Simulation summary

At the PBEsol level, monoclinic ordered NbW₀.₇₅Mo₀.₂₅ (Pm, no. 6) ((001) plane strained biaxially by -4.5%, remaining dimensions unchanged) shows a computed electronic band gap of 0.0 eV. At the PBE0@PBE level, beta-Ge₃N₄ shows a computed electronic band gap of 4.3 eV. At the GW (G0W0@PBE) level, hexagonal Al1 B5 N6 (P6̄2m, no. 189) shows a computed electronic band gap of 5.4 eV. At the WC level, a 2D form of Ge1 P1 (under an in-plane biaxial strain of +2.25%) shows a computed electronic band gap of 1.5 eV. According to GW (G0W0@PBE), orthorhombic Hf1 O4 Pb1 (Cmmm, no. 65) has a computed electronic band gap of 1.7 eV. At the LDA level, orthorhombic ordered In₀.₇₅Al₀.₂₅As (Pmmm, no. 47) shows a computed electronic band gap of 0.0 eV. According to PBE, tetragonal La2 Li1 Ni1 Sb4 (P4̄m2, no. 115) (-2% biaxial strain parallel to (100)) has a computed electronic band gap of 0.0 eV. According to LDA, cubic KTaO₃ (uniaxially strained by +3% along [110]) has a computed electronic band gap of 2.0 eV. In the lab, KTaO3 (Pm-3m) shows a band gap of 3.6 eV (n-type). At the GFN1-xTB (tight binding) level, 21R-SiC (-0.8% biaxial strain parallel to (0001)) shows a computed electronic band gap of 2.2 eV. In experiments on unstrained SiC (21R, R3m), the band gap is 2.86 eV (exciton energy gap, at 4.2 or 6 K). According to PBE, rhombohedral Hf1 Li8 O6 (R3̄, no. 148) has a computed electronic band gap of 5.7 eV. According to PBE, tetragonal Au1 Ni2 (I4/mmm, no. 139) (FM ordering) has a computed electronic band gap of 0.0 eV. At the PBEsol level, Pt5CoSi2Ge (Pm) (+2% biaxial strain in the (001) plane, other dimensions held) shows a computed electronic band gap of 0.0 eV. At the HSE06@PBE level, monoclinic ordered Mg₀.₅Cd₀.₅Te₀.₇₅Se₀.₂₅ (C2, no. 5) shows a computed electronic band gap of 2.2 eV. According to HSE06@PBE, K4Cl3Br (Pmmm) has a computed electronic band gap of 6.0 eV. At the PBEsol0 level, hexagonal O6 Sc2 Sn1 Zn1 (P6̄m2, no. 187) (cell parameters taken from Sc₂CdSnO₆) shows a computed electronic band gap of 2.0 eV. According to PBE, tetragonal Al2 La1 O6 Sc1 (I4̄2m, no. 121) has a computed electronic band gap of 3.1 eV.